Task: estimate the r2SCAN+rVV10 result for the reaction [C4H10O3P]* + Mo(CO)6 → [C4H10O3P]Mo(CO)5* + CO at a full inhibitor layer of butylphosphonic acid (bound by BuPO3H2 + OH* → PC4H10O3* + H2O; 3.4 per nm²) on a-SiO₂ slab with 4.1 surface OH per nm² (surface cell area 1.45 nm²) (remark: an unconfirmed saddle; one patch of a glass that a learned potential made; the slab has a lower form).
Answer: transition-state Bader charge of the reacting O atom -1.53 e, transition-state Bader charge of the reacting Mo atom 1.44 e and transition-state Bader charge of the reacting C atom 1.18 e

Task: estimate the r2SCAN+rVV10 result for the reaction O-H* + MoO2Cl2 → O-MoO2Cl* + HCl at a full inhibitor layer of dichlorodimethylsilane (bound by SiMe2Cl2 + H* → SiC2H6Cl* + HCl; 3.6 per nm²) on a-Al₂O₃ slab with 7.2 surface OH per nm² (surface cell area 1.11 nm²) (remark: one patch of a glass that a learned potential made; the slab has a lower form).
Answer: transition-state Bader charge of the reacting O atom -1.36 e, transition-state Bader charge of the reacting H atom 0.40 e, transition-state Bader charge of the reacting Mo atom 2.60 e and transition-state Bader charge of the reacting Cl atom -0.41 e

Task: estimate the r2SCAN+rVV10 result for the reaction MoF6 → MoF5* + F* (dissociative adsorption) on adsorbate-free monoclinic HfO₂(1̄11) (1.31 nm² supercell) (remark: the saddle covers only a later part of the step).
Answer: transition-state Bader charge of the reacting O atom -1.33 e, transition-state Bader charge of the reacting Hf atom 2.74 e, transition-state Bader charge of the reacting Mo atom 3.00 e and transition-state Bader charge of the reacting F atom -0.77 e